Computed values

We ran DFT (r2SCAN) on a Zn atom (bonded to 3 O; to 4 O without the defect; 2.61 Å from the defect) at an O vacancy holding one H (charge +1; as H on metal; the missing O was bonded to 2 In and 1 Zn; nearest metals In at 2.0 Å, In at 2.2 Å, Zn at 2.6 Å, Ga at 3.4 Å and Ga at 3.6 Å) in amorphous InGaZnO4 (remark: not checked against measurements; a learned potential made the glass; includes a lasting rearrangement of the glass; without the cell's charged background, about 0.2 eV higher per unit of positive charge; with the core hole its sign may differ) and found that its initial-state Zn 1s binding-energy shift (relative to its element's mean in the defect-free film) is 0.49 eV and its initial-state Zn 1s binding-energy shift (relative to the same atom without the defect) is 0.91 eV.